Simulation summary

1. the reaction Co(Me-amd)2(g) + 4 SiH3Cl(g) → CoSi2(s) + HMe-amd(g) + CH3NCNCH3(g) + 2 SiCl2(g) + 1/2 C2H4(g) + 6 H2(g), HMe-amd: N,N'-dimethylacetamidine, Me-amd: N,N'-dimethylacetamidinate: RPBE//rev-vdW-DF2 (remark: this method missed its lab check, putting depositions too far uphill) electronic reaction energy 1.31 eV, reaction free energy with each gas at 1 bar (200 °C) -2.22 eV, reaction free energy with each gas at 1 bar (300 °C) -2.88 eV, reaction free energy with each gas at 1 bar (400 °C) -3.54 eV
2. the reaction Mo((CH3)3CN)2Cl2(g) + 2 AlH3(N(CH3)3)(g) → Mo(s) + 2 AlCl(g) + 3/2 CH3C(CH2)CH3(g) + 2 N(CH3)3(g) + 2 HCN(g) + 5 H2(g): r²SCAN+rVV10//rev-vdW-DF2 (remark: this method missed its lab check, putting depositions too far uphill) electronic reaction energy 8.10 eV, reaction free energy with each gas at 1 bar (200 °C) 0.84 eV, reaction free energy with each gas at 1 bar (300 °C) -0.48 eV, reaction free energy with each gas at 1 bar (400 °C) -1.81 eV
3. the reaction Ir(MeCp)(chd)(g) + 6 N2H4(g) → Ir(s) + 12 HCN(g) + 27/2 H2(g), chd: 1,3-cyclohexadiene: RPBE//rev-vdW-DF2 (remark: this method missed its lab check, putting depositions too far uphill) electronic reaction energy 11.31 eV, reaction free energy with each gas at 1 bar (200 °C) -4.96 eV, reaction free energy with each gas at 1 bar (300 °C) -7.57 eV, reaction free energy with each gas at 1 bar (400 °C) -10.22 eV
4. the reaction MoO2Br2(g) + 5 SiH2I2(g) → MoSi2(s) + SiBr2(g) + 2 SiO(g) + 5 H2(g) + 5 I2(g): RPBE//rev-vdW-DF2 (remark: this method missed its lab check, putting depositions too far uphill) electronic reaction energy 8.55 eV, reaction free energy with each gas at 1 bar (200 °C) 4.41 eV, reaction free energy with each gas at 1 bar (300 °C) 3.63 eV, reaction free energy with each gas at 1 bar (400 °C) 2.84 eV
5. gas-to-solid reaction forming one TaSi2(s) from TaI5(g) and 13/4 SiH2I2(g), with 5/4 SiI4(g) and 13/2 HI(g) as by-products: optB88-vdW//rev-vdW-DF2 (remark: this method missed its lab check, putting depositions too far uphill) electronic reaction energy 3.34 eV, reaction free energy with each gas at 1 bar (200 °C) 1.18 eV, reaction free energy with each gas at 1 bar (300 °C) 0.79 eV, reaction free energy with each gas at 1 bar (400 °C) 0.40 eV
6. reaction 6 Al(CH3CH(CH2)CH3)3(g) + Ru(chd)(CO)3(g) → RuAl6(s) + C6H6(g) + 9 CH3CH(CH3)CH3(g) + 9 CH3C(CH2)CH3(g) + 3 CO(g) + H2(g), chd: 1,3-cyclohexadiene: r²SCAN+rVV10//rev-vdW-DF2 (remark: this method missed its lab check, putting depositions too far uphill) electronic reaction energy 0.59 eV, reaction free energy with each gas at 1 bar (200 °C) -11.50 eV, reaction free energy with each gas at 1 bar (300 °C) -13.82 eV, reaction free energy with each gas at 1 bar (400 °C) -16.12 eV
7. reaction Ni(tmeda)Cl2(g) + [Al(N(CH3)2)3]2(g) → Ni(s) + 2 Al(N(CH3)2)2Cl(g) + tmeda(g) + 2 CH3NCH2(g) + H2(g), tmeda: tetramethylethylenediamine: RPBE//rev-vdW-DF2 (remark: this method missed its lab check, putting depositions too far uphill) electronic reaction energy 1.29 eV, reaction free energy with each gas at 1 bar (200 °C) -2.65 eV, reaction free energy with each gas at 1 bar (300 °C) -3.37 eV, reaction free energy with each gas at 1 bar (400 °C) -4.08 eV
8. reaction Ru(EtCp)2(g) + SiH4(g) → RuSi(s) + 2 cyclo[C(CHCH3)CHCHCHCH](g) + 3 H2(g): optB88-vdW//rev-vdW-DF2 (remark: this method missed its lab check, putting depositions too far uphill) electronic reaction energy 1.17 eV, reaction free energy with each gas at 1 bar (200 °C) -1.29 eV, reaction free energy with each gas at 1 bar (300 °C) -1.73 eV, reaction free energy with each gas at 1 bar (400 °C) -2.17 eV
9. reaction 3 Rh(acac)3(g) + 8 SiH3Cl(g) → Rh3Si4(s) + 9 CH3CCH(g) + 4 SiCl2(g) + 63/8 CH2CO(g) + 9/4 CO2(g) + 12 H2(g) + 45/8 H2O(g), acac: acetylacetonate: rev-vdW-DF2 (remark: this method missed its lab check, putting depositions too far uphill) electronic reaction energy 27.84 eV, reaction free energy with each gas at 1 bar (200 °C) 3.11 eV, reaction free energy with each gas at 1 bar (300 °C) -1.48 eV, reaction free energy with each gas at 1 bar (400 °C) -6.05 eV
10. reaction 2 RuAl(s) + Al(C2H5)3(g) → Ru2Al3(s) + 9/4 C(s) + 15/4 CH4(g): rev-vdW-DF2 (remark: this method missed its lab check, putting depositions too far uphill) electronic reaction energy -3.03 eV, reaction free energy with each gas at 1 bar (200 °C) -4.48 eV, reaction free energy with each gas at 1 bar (300 °C) -4.75 eV, reaction free energy with each gas at 1 bar (400 °C) -5.01 eV
11. reaction 7/6 [Al(N(CH3)2)3]2(g) + TiBr4(g) → TiAl(s) + 4/3 AlBr3(g) + 7/2 HN(CH3)2(g) + 7/2 CH3NCH2(g): RPBE//rev-vdW-DF2 (remark: this method missed its lab check, putting depositions too far uphill) electronic reaction energy 5.29 eV, reaction free energy with each gas at 1 bar (200 °C) -0.17 eV, reaction free energy with each gas at 1 bar (300 °C) -1.21 eV, reaction free energy with each gas at 1 bar (400 °C) -2.25 eV
12. reaction Ni(EtCp)2(g) + 2 SiH4(g) → NiSi2(s) + 2 cyclo[C(CCH2)CHCHCHCH](g) + 7 H2(g): RPBE//rev-vdW-DF2 (remark: this method missed its lab check, putting depositions too far uphill) electronic reaction energy 3.71 eV, reaction free energy with each gas at 1 bar (200 °C) -0.75 eV, reaction free energy with each gas at 1 bar (300 °C) -1.50 eV, reaction free energy with each gas at 1 bar (400 °C) -2.26 eV
13. reaction Ni(dmap)2(g) + SiH4(g) → NiSi(s) + 2 CH3N(CH3)CH2C(CH3)O(g) + 3 H2(g), dmap: 1-dimethylamino-2-propoxide: rev-vdW-DF2 (remark: this method missed its lab check, putting depositions too far uphill) electronic reaction energy -0.18 eV, reaction free energy with each gas at 1 bar (200 °C) -2.94 eV, reaction free energy with each gas at 1 bar (300 °C) -3.43 eV, reaction free energy with each gas at 1 bar (400 °C) -3.93 eV
14. reaction Rh(C2H4)2Cp(g) + 1/4 CH3OH(g) → Rh(s) + 2 C2H4(g) + 5/2 C2H2(g) + 1/4 CO(g) + 1/2 H2(g): RPBE//rev-vdW-DF2 (remark: this method missed its lab check, putting depositions too far uphill) electronic reaction energy 5.19 eV, reaction free energy with each gas at 1 bar (200 °C) 1.74 eV, reaction free energy with each gas at 1 bar (300 °C) 1.11 eV, reaction free energy with each gas at 1 bar (400 °C) 0.47 eV
15. reaction Co(acac)3(g) + 3/2 SiH3Cl(g) → CoSi(s) + 9/4 CH3CHCHC(CH3)O(g) + 1/2 SiHCl3(g) + 15/4 CO(g) + 7/2 H2(g), acac: acetylacetonate: optB88-vdW//rev-vdW-DF2 (remark: this method missed its lab check, putting depositions too far uphill) electronic reaction energy 5.28 eV, reaction free energy with each gas at 1 bar (200 °C) -0.98 eV, reaction free energy with each gas at 1 bar (300 °C) -2.12 eV, reaction free energy with each gas at 1 bar (400 °C) -3.25 eV
16. the reaction Ru(C2H5)Cp(CO)2(g) + 16 O3(g) → Ru(s) + 9 CO2(g) + 5 H2(g) + 16 O2(g): optB88-vdW//rev-vdW-DF2 (remark: this method missed its lab check, putting depositions too far uphill) electronic reaction energy -54.08 eV, reaction free energy with each gas at 1 bar (200 °C) -62.89 eV, reaction free energy with each gas at 1 bar (300 °C) -64.61 eV, reaction free energy with each gas at 1 bar (400 °C) -66.30 eV
17. reaction 5 TaF5(g) + 7/2 H2(g) + 6 NH3(g) → Ta5N6(s) + 25 HF(g): rev-vdW-DF2 (remark: this method missed its lab check, putting depositions too far uphill) electronic reaction energy 17.63 eV, reaction free energy with each gas at 1 bar (200 °C) 11.41 eV, reaction free energy with each gas at 1 bar (300 °C) 10.17 eV, reaction free energy with each gas at 1 bar (400 °C) 8.91 eV
18. the reaction 4/3 CoAl(s) + CoCp(CO)2(g) → 2/3 Al2O3(s) + 7/3 Co(s) + 23/4 C(s) + 5/4 CH4(g): rev-vdW-DF2 (remark: this method missed its lab check, putting depositions too far uphill) electronic reaction energy -8.32 eV, reaction free energy with each gas at 1 bar (200 °C) -7.83 eV, reaction free energy with each gas at 1 bar (300 °C) -7.73 eV, reaction free energy with each gas at 1 bar (400 °C) -7.62 eV
19. the reaction W(CO)6(g) → W(s) + 6 CO(g): rev-vdW-DF2 (remark: this method missed its lab check, putting depositions too far uphill) electronic reaction energy 4.96 eV, reaction free energy with each gas at 1 bar (200 °C) 1.20 eV, reaction free energy with each gas at 1 bar (300 °C) 0.48 eV, reaction free energy with each gas at 1 bar (400 °C) -0.22 eV
20. reaction TiCl4(g) + 7/2 [AlI3]2(g) + 13/2 H2(g) → Al3Ti(s) + 4 AlClI2(g) + 13 HI(g): RPBE//rev-vdW-DF2 (remark: this method missed its lab check, putting depositions too far uphill) electronic reaction energy 13.11 eV, reaction free energy with each gas at 1 bar (200 °C) 8.01 eV, reaction free energy with each gas at 1 bar (300 °C) 7.07 eV, reaction free energy with each gas at 1 bar (400 °C) 6.15 eV
21. reaction Ru(C6H6)(tmm)(g) → Ru(s) + 7 C(s) + 3 CH4(g), tmm: trimethylenemethane: optB88-vdW//rev-vdW-DF2 (remark: this method missed its lab check, putting depositions too far uphill) electronic reaction energy -5.46 eV, reaction free energy with each gas at 1 bar (200 °C) -6.66 eV, reaction free energy with each gas at 1 bar (300 °C) -6.89 eV, reaction free energy with each gas at 1 bar (400 °C) -7.10 eV
22. reaction WF6(g) + 7/2 SiH4(g) → WSi2(s) + 3/2 SiF4(g) + 7 H2(g): r²SCAN+rVV10//rev-vdW-DF2 (remark: this method missed its lab check, putting depositions too far uphill) electronic reaction energy -6.73 eV, reaction free energy with each gas at 1 bar (200 °C) -8.79 eV, reaction free energy with each gas at 1 bar (300 °C) -9.18 eV, reaction free energy with each gas at 1 bar (400 °C) -9.59 eV
23. reaction Cu(acac)2(g) + 4 Al(C2H5)3(g) → CuAl2(s) + 2 Al(C2H5)2(acac)(g) + 8 C2H4(g) + 4 H2(g), acac: acetylacetonate: r²SCAN+rVV10//rev-vdW-DF2 (remark: this method missed its lab check, putting depositions too far uphill) electronic reaction energy 2.14 eV, reaction free energy with each gas at 1 bar (200 °C) -4.19 eV, reaction free energy with each gas at 1 bar (300 °C) -5.29 eV, reaction free energy with each gas at 1 bar (400 °C) -6.38 eV
24. reaction Ti(C6H6)2(g) + 2 SiH2I2(g) → TiSi2(s) + 2 C6H6(g) + 4 HI(g): optB88-vdW//rev-vdW-DF2 (remark: this method missed its lab check, putting depositions too far uphill) electronic reaction energy 1.08 eV, reaction free energy with each gas at 1 bar (200 °C) -0.79 eV, reaction free energy with each gas at 1 bar (300 °C) -1.15 eV, reaction free energy with each gas at 1 bar (400 °C) -1.50 eV